Simulation summary

| compound | symmetry | method | average volume per atom [Å3/atom] |
|---|---|---|---|
| Hf2Nb3SiCN3 | Imm2 | GGA-PBEsol | 12.2 |